Relaxed structures from a DFT study of a regular Hf-O bond near the interface of monoclinic HfO2(001) on amorphous SiO2

They can include metastable forms and reference structures, such as a clean host or a free molecule. Learned potentials proposed many of the starting structures, and made any amorphous part.

A reaction's end (H2Hf50O178Si39), relaxed in r2SCAN:
269
Lattice="11.4649 0 0 0.1224 11.5557 0 0 0 26.6217" pbc="T T T"
O 0.535 4.084 0.049
O 10.494 1.842 0.097
O 2.881 8.646 0.087
O 7.94 8.846 0.113
O 3.451 11.322 0.086
O 1.173 6.734 0.2
O 6.146 4.167 0.297
O 2.778 2.298 0.508
O 9.648 5.298 0.536
O 0.588 9.313 0.507
O 7.451 0.259 0.617
Hf 5.677 11.409 0.686
O 5.46 7.015 0.757
Hf 3.549 6.785 0.953
Hf 9.997 9.021 0.975
Hf 0.78 2.236 1.219
Hf 7.755 4.497 1.236
Hf 9.123 0.792 1.398
Hf 4.724 3.196 1.383
Hf 2.407 10.101 1.547
Hf 0.136 5.587 1.583
O 3.609 4.901 1.748
Hf 6.826 7.993 1.679
O 1.191 0.316 1.771
O 8.308 2.693 1.802
O 5.857 9.733 1.887
O 10.634 7.359 2.001
O 5.474 1.45 2.358
O 10.131 10.694 2.396
O 0.915 3.776 2.541
O 7.751 6.168 2.461
O 3.292 8.359 2.564
O 10.814 1.751 2.737
O 8.617 8.673 2.723
O 6.296 4.026 2.819
O 1.681 6.278 2.819
O 3.86 10.971 2.773
O 3.546 2.858 3.23
O 10.334 5.122 3.235
O 8.143 0.563 3.281
O 1.249 9.74 3.27
O 5.892 7.585 3.497
Hf 0.214 0.007 3.652
Hf 7.145 2.299 3.684
Hf 2.621 4.622 3.698
Hf 9.497 6.975 3.711
Hf 4.838 9.355 3.747
Hf 3.976 1.058 4.027
Hf 1.776 7.936 4.128
Hf 8.67 10.307 4.095
Hf 10.861 3.357 4.154
Hf 6.321 5.691 4.173
O 1.939 0.791 4.404
O 8.856 3.043 4.502
O 4.324 5.395 4.472
O 6.657 10.035 4.454
O 11.231 7.56 4.562
O 5.869 1.318 5.031
O 10.551 10.554 5.043
O 1.313 3.638 5.099
O 8.225 5.931 5.116
O 3.652 8.251 5.157
O 11.152 1.471 5.336
O 4.375 10.728 5.346
O 6.602 3.784 5.385
O 2.065 6.08 5.415
O 8.952 8.389 5.373
O 3.598 2.045 5.905
O 1.366 8.973 5.92
O 8.282 11.301 5.926
O 10.501 4.381 5.963
O 5.96 6.59 6.055
Hf 1.594 1.737 6.285
Hf 8.481 4.056 6.348
Hf 10.854 8.619 6.343
Hf 6.282 10.96 6.296
Hf 3.93 6.356 6.378
Hf 9.908 0.417 6.709
Hf 5.321 2.749 6.715
Hf 3.111 9.653 6.743
Hf 0.777 5.063 6.787
Hf 7.705 7.345 6.789
O 2.14 11.445 7.038
O 8.971 2.236 7.129
O 4.366 4.531 7.137
O 6.716 9.122 7.098
O 11.319 6.855 7.234
O 10.884 10.275 7.643
O 6.214 1.047 7.656
O 1.656 3.351 7.711
O 8.58 5.651 7.772
O 4.007 7.954 7.766
O 0.102 1.289 7.949
O 4.783 10.518 7.932
O 7.018 3.626 7.996
O 2.448 5.917 8.043
O 9.354 8.192 8.033
O 8.829 0.08 8.52
O 4.282 2.429 8.543
O 2.009 9.297 8.508
O 11.159 4.707 8.626
O 6.671 7.032 8.687
Hf 7.914 1.871 8.904
Hf 5.669 8.805 8.943
Hf 1.09 11.112 8.877
Hf 3.324 4.207 8.977
Hf 10.233 6.513 9.072
Hf 4.707 0.595 9.285
Hf 0.164 2.892 9.373
Hf 7.104 5.204 9.438
Hf 9.383 9.83 9.356
Hf 2.497 7.554 9.455
O 2.709 0.248 9.668
O 7.395 9.533 9.724
O 9.639 2.436 9.868
O 5.096 4.889 9.86
O 0.532 7.101 9.921
O 11.263 10.123 10.203
O 6.595 0.834 10.252
O 2.028 3.17 10.303
O 8.968 5.378 10.408
O 4.433 7.729 10.393
O 0.462 0.987 10.545
O 7.335 3.289 10.538
O 5.138 10.227 10.513
O 2.831 5.597 10.639
O 9.691 7.915 10.729
O 4.321 1.61 11.075
O 2.113 8.84 11.11
O 8.97 10.952 11.137
O 11.257 3.861 11.264
Hf 2.316 1.203 11.531
O 6.716 6.108 11.522
Hf 9.217 3.619 11.595
Hf 4.71 5.914 11.633
Hf 7.062 10.452 11.604
Hf 0.117 8.248 11.712
Hf 6.134 2.188 11.796
Hf 10.754 11.531 11.832
Hf 3.857 9.461 11.903
Hf 1.558 4.584 12.036
Hf 8.416 7.02 12.374
O 7.53 8.75 12.37
O 3.031 11.139 12.358
O 5.008 3.844 12.49
O 1.466 6.875 12.572
O 11.004 9.831 12.712
O 9.641 1.65 12.799
O 2.54 2.881 12.849
O 7.212 0.66 12.881
O 4.011 7.71 13.009
O 0.7 0.656 13.144
O 7.609 3.066 13.053
O 9.36 4.927 13.097
O 5.464 10.495 13.088
O 10.487 7.065 13.173
O 3.29 5.389 13.275
Si 3.998 3.088 13.546
O 4.776 1.581 13.616
Si 2.717 6.881 13.594
Si 8.251 1.698 13.651
O 0.485 4.778 13.665
Si 10.593 5.579 13.943
Si 5.033 0.03 14.246
O 1.6 9.819 14.264
O 8.073 6.918 14.355
Si 0.838 11.289 14.463
O 3.884 3.515 15.055
O 2.294 7.397 15.073
O 3.933 11.002 15.089
O 10.792 11.036 15.052
O 8.203 1.668 15.275
O 6.141 0.231 15.393
O 10.406 5.387 15.543
Si 1.594 8.79 15.533
O 8.941 9.13 15.512
O 1.534 0.414 15.708
Si 8.222 7.675 15.752
O 11.502 8.634 15.923
Si 10.335 9.777 15.981
Si 6.889 1.376 16.236
Si 2.901 11.109 16.311
O 5.993 2.729 16.427
O 6.763 7.861 16.401
Si 4.603 3.578 16.486
O 2.416 9.592 16.693
O 4.787 5.154 16.779
O 9.042 6.932 16.972
Si 10.257 5.873 17.076
O 3.522 2.967 17.51
O 10.211 10.309 17.485
O 3.422 0.312 17.572
O 0.164 6.58 17.566
O 7.205 0.78 17.706
O 4.571 7.709 17.651
Si 6.081 8.32 17.774
Si 4.208 6.147 17.927
O 6.307 9.909 17.862
O 2.629 5.98 18.115
O 10.006 4.712 18.225
Si 3.079 1.687 18.371
O 1.503 1.697 18.696
Si 7.027 11.08 18.717
Si 1.214 6.369 18.768
Si 10.058 10.575 19.056
O 6.662 7.701 19.173
O 4.982 5.669 19.265
O 10.73 0.372 19.421
O 8.462 10.674 19.372
O 1.358 7.717 19.629
O 3.987 1.739 19.688
Si 10.711 4.389 19.684
O 0.66 5.181 19.714
Si 0.372 1.464 19.837
O 10.76 9.377 19.899
O 5.946 11.383 19.879
O 11.009 2.835 19.97
Si 6.154 6.445 20.056
O 7.398 5.468 20.328
O 1.828 10.13 20.449
Si 0.739 8.918 20.486
Si 4.82 0.795 20.689
O 9.809 4.87 20.943
O 1.151 0.991 21.201
O 5.838 1.726 21.516
H 2.675 3.624 21.508
O 5.484 6.844 21.489
O 3.67 0.011 21.559
Si 8.339 5.021 21.564
Si 2.189 11.244 21.585
H 2.129 3.32 21.908
O 5.237 4.215 21.977
O 0.552 8.481 22.041
O 7.758 3.598 22.15
Si 6.252 3.014 22.373
Si 5.043 5.717 22.566
O 8.303 6.19 22.712
O 1.712 10.61 23.023
O 3.549 5.849 23.103
Si 0.745 9.33 23.405
O 6.061 2.492 23.904
O 6.002 5.831 23.865
O 10.772 9.805 23.95
Si 7.394 6.603 24.008
O 10.13 0.699 24.323
O 7.115 8.168 24.263
O 11.256 2.98 24.407
O 1.7 4.711 24.358
O 8.276 10.416 24.498
O 3.53 1.432 24.582
Si 3.216 5.19 24.556
O 1.336 8.4 24.588
O 10.692 5.49 24.756
Si 9.806 10.764 24.799
Si 4.804 2.438 24.898
O 4.127 3.894 24.925
Si 0.331 4.361 25.062
Si 11.096 1.608 25.2
O 8.134 6.023 25.335
Si 7.271 9.418 25.299
O 1.127 1.057 25.664
O 3.456 6.232 25.709
O 5.937 10.201 25.719
Si 9.683 6.212 25.785
Si 2.76 1.091 25.972
O 10.138 7.723 26.003
Si 1.381 8.217 26.189
O 5.213 1.834 26.367
O 9.975 10.768 26.418

A reaction's end (H2Hf50O178Si39), relaxed in r2SCAN:
269
Lattice="11.4649 0 0 0.1224 11.5557 0 0 0 26.6217" pbc="T T T"
O 10.525 1.836 0.109
O 0.612 4.178 0.136
O 2.873 8.673 0.102
O 7.935 8.809 0.1
O 3.451 11.27 0.078
O 6.122 4.115 0.238
O 1.194 6.792 0.207
O 2.619 2.24 0.425
O 0.574 9.398 0.415
O 7.399 0.27 0.534
O 9.626 5.286 0.578
Hf 5.675 11.351 0.682
H 2.647 4.382 0.858
Hf 3.439 6.867 0.997
O 5.38 6.872 0.985
Hf 9.973 9.017 0.957
Hf 7.718 4.488 1.209
Hf 9.104 0.769 1.377
Hf 4.806 3.102 1.366
O 3.376 4.732 1.405
Hf 0.754 2.234 1.467
Hf 0.09 5.623 1.616
Hf 2.415 10.099 1.623
O 1.146 0.27 1.726
O 8.191 2.676 1.746
Hf 6.816 7.952 1.704
O 5.86 9.699 1.878
O 10.66 7.424 2.012
O 5.459 1.411 2.318
O 10.096 10.651 2.354
O 7.739 6.132 2.475
O 0.901 3.943 2.602
O 3.329 8.389 2.573
O 10.467 1.743 2.661
O 8.591 8.646 2.71
O 6.228 4.011 2.776
O 1.825 6.314 2.753
O 3.882 10.983 2.768
O 8.07 0.522 3.232
O 3.529 2.878 3.189
O 10.334 5.158 3.261
O 1.25 9.746 3.273
Hf 0.23 0.15 3.616
O 5.961 7.621 3.56
Hf 7.169 2.29 3.666
Hf 9.501 6.974 3.727
Hf 2.55 4.6 3.782
Hf 4.874 9.366 3.772
Hf 3.967 1.067 4.051
Hf 10.909 3.265 4.115
Hf 1.78 7.968 4.13
Hf 8.696 10.308 4.078
Hf 6.324 5.681 4.171
O 4.308 5.432 4.369
O 2.021 0.668 4.514
O 8.847 3.025 4.486
O 6.677 10.052 4.452
O 11.25 7.56 4.559
O 5.874 1.335 5.017
O 10.555 10.589 5.036
O 1.369 3.612 5.147
O 8.234 5.94 5.124
O 3.662 8.253 5.153
O 11.18 1.486 5.348
O 6.605 3.807 5.359
O 2.056 6.067 5.402
O 8.968 8.395 5.369
O 4.41 10.725 5.36
O 3.619 2.069 5.908
O 10.526 4.347 5.95
O 1.383 8.974 5.929
O 8.292 11.327 5.903
O 5.956 6.567 6.052
Hf 1.622 1.715 6.305
Hf 8.514 4.049 6.32
Hf 10.865 8.63 6.335
Hf 6.311 10.964 6.296
Hf 3.931 6.366 6.364
Hf 9.927 0.406 6.692
Hf 5.348 2.759 6.707
Hf 3.129 9.658 6.75
Hf 0.764 5.05 6.795
Hf 7.712 7.339 6.783
O 8.988 2.232 7.12
O 4.359 4.532 7.103
O 6.729 9.118 7.089
O 2.189 11.447 7.094
O 11.32 6.855 7.225
O 6.227 1.051 7.648
O 10.905 10.272 7.644
O 1.665 3.346 7.733
O 8.595 5.647 7.764
O 4.023 7.949 7.755
O 4.804 10.514 7.941
O 0.121 1.277 7.953
O 7.031 3.625 7.977
O 2.459 5.922 8.032
O 9.359 8.194 8.025
O 8.834 0.07 8.503
O 4.299 2.433 8.537
O 2.026 9.289 8.511
O 11.165 4.704 8.629
O 6.683 7.029 8.676
Hf 7.931 1.868 8.888
Hf 5.683 8.803 8.941
Hf 1.108 11.105 8.89
Hf 3.33 4.205 8.963
Hf 10.241 6.515 9.064
Hf 4.718 0.597 9.282
Hf 9.395 9.829 9.349
Hf 0.181 2.884 9.373
Hf 7.118 5.198 9.422
Hf 2.507 7.547 9.45
O 2.728 0.234 9.691
O 7.408 9.526 9.721
O 5.109 4.893 9.842
O 9.653 2.428 9.864
O 0.542 7.101 9.915
O 6.607 0.831 10.242
O 11.272 10.114 10.207
O 2.045 3.165 10.309
O 8.978 5.378 10.402
O 4.443 7.726 10.386
O 0.477 0.983 10.548
O 7.347 3.287 10.522
O 5.155 10.223 10.515
O 2.84 5.593 10.628
O 9.702 7.911 10.724
O 4.336 1.608 11.075
O 2.123 8.845 11.108
O 8.982 10.954 11.128
O 11.27 3.86 11.26
Hf 2.331 1.199 11.537
O 6.728 6.109 11.514
Hf 9.231 3.621 11.582
Hf 4.724 5.914 11.617
Hf 7.075 10.45 11.599
Hf 0.128 8.249 11.705
Hf 6.151 2.187 11.783
Hf 10.763 11.528 11.829
Hf 3.866 9.466 11.9
Hf 1.573 4.582 12.03
Hf 8.43 7.017 12.365
O 7.55 8.75 12.368
O 3.053 11.144 12.379
O 5.023 3.843 12.476
O 1.478 6.875 12.561
O 11.012 9.829 12.713
O 9.657 1.649 12.793
O 7.227 0.661 12.873
O 2.554 2.881 12.851
O 7.624 3.067 13.04
O 4.021 7.717 13.006
O 0.715 0.655 13.139
O 9.375 4.924 13.09
O 5.484 10.492 13.086
O 10.501 7.064 13.17
O 3.306 5.393 13.262
Si 4.017 3.089 13.535
O 4.79 1.581 13.615
Si 8.266 1.7 13.639
Si 2.73 6.883 13.583
O 0.5 4.779 13.662
Si 10.607 5.577 13.937
Si 5.047 0.029 14.239
O 8.09 6.915 14.35
O 1.611 9.815 14.26
Si 0.853 11.287 14.456
O 3.913 3.533 15.04
O 10.806 11.041 15.044
O 2.299 7.391 15.066
O 3.955 10.99 15.088
O 8.219 1.673 15.264
O 6.155 0.235 15.387
O 10.416 5.383 15.539
Si 1.601 8.784 15.527
O 8.949 9.137 15.504
O 1.554 0.407 15.702
Si 8.239 7.677 15.743
O 11.51 8.638 15.925
Si 10.344 9.783 15.97
Si 6.906 1.381 16.223
Si 2.918 11.098 16.304
O 6.013 2.735 16.422
O 6.779 7.85 16.396
Si 4.622 3.582 16.474
O 2.428 9.583 16.688
O 4.8 5.154 16.783
O 9.069 6.947 16.965
Si 10.274 5.878 17.068
O 3.535 2.96 17.485
O 10.215 10.331 17.47
O 3.436 0.301 17.568
O 0.192 6.567 17.556
O 7.224 0.784 17.692
O 4.588 7.708 17.656
Si 6.1 8.318 17.767
O 6.325 9.906 17.846
Si 4.227 6.144 17.934
O 2.65 5.97 18.142
O 10.008 4.73 18.23
Si 3.085 1.684 18.347
O 1.506 1.696 18.657
Si 7.039 11.083 18.697
Si 1.227 6.366 18.772
Si 10.063 10.582 19.041
O 6.688 7.705 19.167
O 5.014 5.67 19.265
O 10.744 0.369 19.427
O 8.47 10.681 19.365
O 1.367 7.723 19.622
O 3.977 1.744 19.677
Si 10.713 4.393 19.684
O 0.656 5.195 19.731
Si 0.388 1.471 19.811
O 11.022 2.837 19.943
O 10.758 9.372 19.872
O 5.951 11.388 19.851
Si 6.18 6.453 20.052
O 7.419 5.476 20.342
O 1.821 10.147 20.421
Si 0.738 8.929 20.463
Si 4.825 0.795 20.661
O 9.809 4.829 20.96
O 1.191 1.024 21.171
O 3.687 0.002 21.536
O 5.842 1.726 21.491
O 5.508 6.854 21.485
Si 8.341 5.003 21.581
Si 2.203 11.26 21.551
O 5.186 4.216 21.934
O 0.537 8.506 22.022
O 7.716 3.599 22.171
Si 6.202 3.023 22.356
Si 5.038 5.718 22.54
O 8.33 6.159 22.743
O 1.724 10.63 22.988
O 3.556 5.902 23.09
Si 0.742 9.367 23.372
O 6.006 5.769 23.84
O 5.941 2.506 23.881
O 10.782 9.896 23.916
Si 7.389 6.551 24.021
O 10.033 0.778 24.324
O 7.104 8.115 24.265
O 1.66 4.952 24.401
O 0.174 2.863 24.52
O 8.242 10.38 24.463
O 3.399 1.444 24.551
Si 3.215 5.306 24.567
O 1.339 8.449 24.563
O 10.591 5.278 24.789
Si 9.752 10.799 24.755
Si 4.681 2.465 24.866
O 4.007 3.919 24.92
Si 0.404 4.358 25.148
Si 11.066 1.577 25.238
Si 7.253 9.375 25.289
O 8.099 5.976 25.371
O 1.054 0.582 25.555
O 3.532 6.336 25.711
O 5.906 10.127 25.706
Si 9.665 6.143 25.795
Si 2.764 1.023 25.98
O 10.152 7.651 25.978
H 0.902 11.323 26.046
Si 1.374 8.259 26.163
O 5.087 1.807 26.324
O 9.966 10.782 26.365

A reaction's end (H2Hf50O178Si39), relaxed in HSE06:
269
Lattice="11.4649 0 0 0.1224 11.5557 0 0 0 26.6217" pbc="T T T"
O 10.506 1.836 0.111
O 0.532 4.086 0.063
O 2.884 8.65 0.096
O 7.949 8.842 0.11
O 3.463 11.331 0.1
O 1.189 6.74 0.219
O 6.163 4.158 0.317
O 2.788 2.305 0.52
O 9.641 5.302 0.533
O 0.596 9.312 0.517
O 7.463 0.267 0.623
Hf 5.697 11.412 0.681
O 5.462 7.023 0.768
Hf 3.553 6.79 0.958
Hf 10.006 9.021 0.978
Hf 0.791 2.238 1.23
Hf 7.763 4.494 1.257
Hf 9.13 0.797 1.412
Hf 4.732 3.2 1.398
Hf 0.135 5.593 1.593
Hf 2.413 10.105 1.558
Hf 6.828 8.001 1.682
O 1.202 0.321 1.785
O 8.318 2.692 1.821
O 3.622 4.909 1.766
O 5.859 9.74 1.892
O 10.635 7.359 2.012
O 5.476 1.455 2.367
O 10.133 10.697 2.404
O 7.75 6.174 2.47
O 0.914 3.782 2.55
O 3.29 8.363 2.572
O 10.828 1.751 2.744
O 8.623 8.675 2.724
O 6.309 4.025 2.833
O 1.682 6.275 2.829
O 3.86 10.967 2.791
O 3.55 2.859 3.233
O 10.332 5.122 3.235
O 8.149 0.563 3.288
O 1.254 9.743 3.275
O 5.895 7.589 3.496
Hf 0.221 0.006 3.659
Hf 7.151 2.296 3.694
Hf 2.626 4.624 3.702
Hf 9.499 6.975 3.715
Hf 4.842 9.355 3.751
Hf 3.976 1.059 4.036
Hf 1.774 7.937 4.136
Hf 8.671 10.306 4.104
Hf 10.864 3.358 4.163
Hf 6.322 5.696 4.181
O 1.942 0.795 4.416
O 8.861 3.043 4.514
O 4.327 5.396 4.485
O 6.661 10.036 4.463
O 11.232 7.563 4.572
O 5.867 1.323 5.04
O 1.312 3.643 5.107
O 8.223 5.937 5.123
O 10.55 10.56 5.05
O 3.649 8.257 5.163
O 11.16 1.473 5.341
O 6.611 3.784 5.391
O 2.073 6.081 5.419
O 8.96 8.39 5.376
O 4.385 10.727 5.354
O 3.601 2.05 5.906
O 1.369 8.976 5.923
O 8.286 11.305 5.928
O 10.504 4.388 5.962
O 5.962 6.598 6.054
Hf 1.6 1.743 6.288
Hf 10.859 8.624 6.346
Hf 6.289 10.966 6.299
Hf 8.488 4.06 6.351
Hf 3.935 6.362 6.38
Hf 9.91 0.424 6.716
Hf 5.324 2.757 6.722
Hf 3.112 9.66 6.749
Hf 0.779 5.07 6.793
Hf 7.706 7.353 6.795
O 2.142 11.449 7.045
O 8.975 2.24 7.137
O 4.371 4.537 7.145
O 6.721 9.128 7.106
O 11.321 6.86 7.241
O 10.883 10.282 7.647
O 6.212 1.053 7.662
O 1.655 3.358 7.717
O 8.576 5.659 7.773
O 4.005 7.962 7.77
O 4.791 10.521 7.935
O 0.109 1.292 7.952
O 7.027 3.627 7.997
O 2.455 5.919 8.043
O 9.36 8.195 8.036
O 8.831 0.084 8.521
O 4.285 2.434 8.541
O 2.014 9.304 8.511
O 11.161 4.71 8.622
O 6.671 7.037 8.682
Hf 7.915 1.873 8.905
Hf 5.673 8.809 8.943
Hf 1.093 11.115 8.878
Hf 3.327 4.209 8.976
Hf 10.236 6.513 9.071
Hf 4.706 0.599 9.288
Hf 0.163 2.896 9.377
Hf 7.104 5.208 9.439
Hf 9.382 9.834 9.361
Hf 2.494 7.556 9.457
O 2.711 0.26 9.668
O 7.396 9.538 9.732
O 9.642 2.438 9.872
O 5.099 4.895 9.864
O 0.532 7.103 9.927
O 11.26 10.136 10.204
O 6.591 0.845 10.257
O 2.025 3.182 10.309
O 8.966 5.378 10.399
O 4.43 7.739 10.392
O 7.341 3.292 10.534
O 5.143 10.23 10.516
O 0.47 0.993 10.551
O 2.837 5.602 10.638
O 9.699 7.913 10.733
O 4.322 1.622 11.07
O 2.114 8.832 11.11
O 8.973 10.951 11.14
O 11.256 3.869 11.256
Hf 2.325 1.211 11.529
O 6.719 6.119 11.516
Hf 9.22 3.624 11.588
Hf 4.713 5.924 11.628
Hf 7.066 10.457 11.606
Hf 0.119 8.248 11.714
Hf 6.133 2.199 11.797
Hf 10.759 11.532 11.834
Hf 3.857 9.466 11.9
Hf 1.557 4.592 12.034
O 3.024 11.139 12.345
Hf 8.413 7.028 12.387
O 7.527 8.757 12.377
O 5.013 3.857 12.491
O 1.465 6.869 12.576
O 11.018 9.835 12.711
O 9.637 1.648 12.8
O 2.545 2.89 12.849
O 7.206 0.671 12.881
O 7.617 3.069 13.043
O 4.008 7.705 12.998
O 9.35 4.942 13.085
O 5.458 10.508 13.088
O 0.692 0.649 13.156
O 10.485 7.067 13.18
O 3.29 5.387 13.272
Si 4 3.109 13.544
O 4.782 1.601 13.602
Si 8.249 1.703 13.648
Si 2.72 6.878 13.59
O 0.473 4.776 13.654
Si 10.586 5.576 13.937
Si 5.033 0.054 14.236
O 1.604 9.817 14.269
O 8.066 6.918 14.364
Si 0.823 11.274 14.468
O 3.901 3.521 15.057
O 2.309 7.401 15.066
O 10.785 11.008 15.064
O 3.921 11.057 15.075
O 8.197 1.679 15.27
O 6.136 0.249 15.387
O 10.402 5.366 15.534
Si 1.618 8.793 15.537
O 8.97 9.089 15.552
O 1.508 0.398 15.72
Si 8.225 7.649 15.772
O 11.539 8.636 15.958
Si 10.354 9.756 16.009
Si 6.89 1.384 16.236
Si 2.898 11.121 16.303
O 5.998 2.736 16.442
O 6.771 7.859 16.42
Si 4.606 3.58 16.494
O 2.459 9.592 16.678
O 4.778 5.153 16.794
O 9.024 6.871 16.979
Si 10.249 5.828 17.071
O 3.525 2.963 17.509
O 10.226 10.294 17.509
O 3.405 0.318 17.57
O 0.147 6.545 17.564
O 7.207 0.773 17.696
O 4.575 7.705 17.658
Si 6.083 8.315 17.789
Si 4.199 6.149 17.937
O 6.312 9.9 17.883
O 2.619 5.993 18.123
O 10.012 4.662 18.214
Si 3.074 1.688 18.372
O 1.502 1.707 18.702
Si 7.032 11.082 18.718
Si 1.195 6.355 18.769
Si 10.061 10.575 19.073
O 6.655 7.691 19.185
O 4.965 5.67 19.274
O 10.739 0.368 19.427
O 8.466 10.686 19.375
O 1.315 7.7 19.633
O 3.98 1.728 19.689
Si 10.706 4.365 19.681
O 0.65 5.163 19.712
Si 0.38 1.457 19.845
O 10.748 9.383 19.933
O 5.957 11.396 19.878
O 11.01 2.82 19.992
Si 6.14 6.437 20.061
O 7.376 5.452 20.325
Si 0.725 8.904 20.502
O 1.828 10.101 20.456
Si 4.819 0.79 20.688
O 9.79 4.857 20.922
O 1.169 0.97 21.195
O 5.822 1.726 21.524
O 5.473 6.838 21.491
O 3.798 11.544 21.547
H 2.296 3.903 21.557
Si 8.326 5.01 21.552
Si 2.198 11.219 21.58
H 2.142 3.229 21.828
O 5.237 4.215 21.998
O 7.752 3.591 22.146
O 0.55 8.468 22.056
Si 6.248 3.009 22.379
Si 5.043 5.717 22.576
O 8.298 6.187 22.689
O 1.724 10.593 23.019
O 3.551 5.844 23.116
Si 0.752 9.323 23.412
O 6.063 2.484 23.908
O 6.008 5.854 23.864
Si 7.406 6.615 23.989
O 10.785 9.81 23.954
O 7.136 8.178 24.25
O 10.15 0.699 24.338
O 11.259 2.981 24.425
O 1.713 4.697 24.381
O 8.292 10.419 24.499
O 3.536 1.438 24.596
Si 3.225 5.186 24.569
O 1.341 8.404 24.602
O 10.711 5.492 24.766
Si 9.82 10.766 24.805
Si 4.811 2.439 24.906
O 4.144 3.897 24.934
Si 0.339 4.359 25.076
Si 11.108 1.61 25.216
O 8.155 6.035 25.306
Si 7.288 9.419 25.296
O 1.141 1.074 25.686
O 3.461 6.227 25.72
O 5.957 10.202 25.718
Si 9.691 6.213 25.783
Si 2.776 1.101 25.989
O 10.154 7.716 26.018
Si 1.388 8.219 26.2
O 5.213 1.836 26.375
O 9.982 10.763 26.422
